Simulation summary

At the MS-B86bl level, the point defect V(Sr)[0] in SrFe₂PAs in No. 107 (cell size N_atoms = 25) shows a density of states within about 0.4 eV of the Fermi level of 0.750 states/eV per atom.
According to r2SCAN+rVV10, Ta₂MoCo₉ in No. 164 has a density of states within about 0.4 eV of the Fermi level of 0.780 states/eV per atom.
According to r²SCAN, ordered Sr₀.₂₅Ca₀.₇₅Ag in No. 123 has a density of states within about 0.4 eV of the Fermi level of 0.654 states/eV per atom.
According to SOGGA11, Pd₆NiCu in No. 123 has a density of states within about 0.4 eV of the Fermi level of 1.454 states/eV per atom, a spin polarisation near the Fermi level of -23.41 % and a largest spin moment on one atom of 0.776 μB.
At the HSE level, the point defect Pb(In) in Y₄InSnC₂ in No. 187 (site fraction 1/4) shows a density of states within about 0.4 eV of the Fermi level of 0.268 states/eV per atom.
At the GGA-PBEsol level, Zr₃In₂Ga in No. 123 shows a density of states within about 0.4 eV of the Fermi level of 0.680 states/eV per atom, a shear modulus (Hill average) of 51.34 GPa, a Young's modulus (Hill average) of 132.9 GPa, an elastic constant C11 of 167.7 GPa, an elastic constant C12 of 70.51 GPa and an elastic constant C13 of 83.59 GPa.
At the GGA-PBEsol level, the point defect V(In)[0] in Rh₂NiInC in No. 123 (cell size N_atoms = 30) shows a density of states within about 0.4 eV of the Fermi level of 0.488 states/eV per atom.
According to AM05, the point defect Sn(In) in silver indium selenide in No. 166 (site fraction 1/7) has a density of states within about 0.4 eV of the Fermi level of 0.304 states/eV per atom.
According to HSE06+D3(BJ), YSb4Te7 in P-3m1 has a density of states within about 0.4 eV of the Fermi level of 0.367 states/eV per atom.
According to r²SCAN, the point defect Pb(Hf) in HfNi₂Si₂ in No. 139 (site fraction 1/5) has a density of states within about 0.4 eV of the Fermi level of 0.500 states/eV per atom.
At the MS1 level, Co₂AuSe₄ in No. 141 shows a density of states within about 0.4 eV of the Fermi level of 0.353 states/eV per atom.
According to HSE, Zr substituting for Sc in Sc4TiN4 in I4/m (1 in 16) has a density of states within about 0.4 eV of the Fermi level of 0.363 states/eV per atom.